Calculated properties

O6SrW2 [C2/m] by r²SCAN → mean atomic volume 14.1 A^3/atom
GeSeZn [P3m1] by rev-vdW-DF2 → formation energy from the elements -0.08 eV/atom
AlNi3Pd3Ti5 [Imm2] by r²SCAN → mean atomic volume 14.2 A^3/atom
Ba2MoAgO6 [C2/m] by r²SCAN-L → theoretical band gap 0.00 eV
ordered Mg0.4Cd0.6Se0.6Te0.4 [R3m], -1.5% biaxial strain parallel to (10-10) by TM → theoretical minimum direct band gap 0.589 eV
BiIn [P4/nmm], -3.6% biaxial strain parallel to (100) by r²SCAN+D3(BJ) → density of states within about 0.2 eV of the Fermi energy 0.269 states/eV per atom
LiPb2RbS3 [Cm] by r²SCAN (remark: doubtful: it relaxed to a cell whose proportions differ from the given one's by over 8%) → hole effective mass (harmonic mean over directions) 1.712 m_0, Hill shear modulus 7.85 GPa, aggregate Young's modulus Y (VRH) 18.88 GPa, polycrystalline Poisson's ratio ν (Hill average) 0.203, longitudinal wave speed c_L in a polycrystal 2.099 km s⁻¹
B2MgO4 [I4/m] by r²SCAN+D3(BJ) → mean atomic volume 9.1 A^3/atom
CuMnS2 [P6_3/mmc], at the lattice parameters of CuCoS2 by PBEsol+SOC → net magnetic moment μ 0.50 Bohr magnetons per atom
NaPRb2 [P6_3/mmc] by LDA → incompressibility 19 GPa
BaSrCuO2F2 [Cmcm] by r²SCAN → mean atomic volume 15.6 A^3/atom
CaMgO7V2 [C2] by PBEsol → hole effective mass (harmonic mean over directions) 3.962 m_0, Hill shear modulus 30.12 GPa, aggregate Young's modulus Y (VRH) 80.70 GPa, polycrystalline Poisson's ratio ν (Hill average) 0.340, longitudinal wave speed c_L in a polycrystal 6.236 km s⁻¹
ordered ScAgTe1.75Se0.25 [R3m] by r²SCANh → theoretical band gap 1.21 eV
PbSiGe2 [Amm2] by WC → density of states within about 0.2 eV of the Fermi energy 0.086 states/eV per atom
AlBiCo2Ta2 [I-42d] by SevenNet-0 (machine-learned potential) → mean atomic volume 17.3 A^3/atom
C8H7IO2Ru [P-1] by rVV10 → theoretical band gap 2.10 eV
CuF3 [C2/m] by PET-OMat-S+D3(BJ) (machine-learned potential) → mean atomic volume 12.6 A^3/atom
BaSeCl [C2/m], on the lattice of BaSCl by sX-LDA → theoretical minimum direct band gap 2.472 eV
L12 Cu3Pd [Pm-3m] by MS2 → density of states within about 0.2 eV of the Fermi energy 0.395 states/eV per atom, average Fermi velocity 6.732 10⁵ m/s
Gd2NiO5Pb [Immm] by PET-OMat-S (machine-learned potential) (remark: without LO-TO splitting) → highest Γ-point phonon frequency 724 cm-1
Zr2Mn3Ga [R-3m], at 5 GPa by PET-OMAD-S (machine-learned potential) → mean atomic volume 13.9 A^3/atom
CrIr2Ni9 [P4/mmm], at the lattice parameters of CrFe2Ni9 by OFR2 → net magnetic moment μ 0.21 Bohr magnetons per atom
Bi3Sc4Se [Cmmm] by mBEEF → density of states within about 0.2 eV of the Fermi energy 0.358 states/eV per atom
BiCsGeI6 [P-31m] by HSE06 → mean atomic volume 50.0 A^3/atom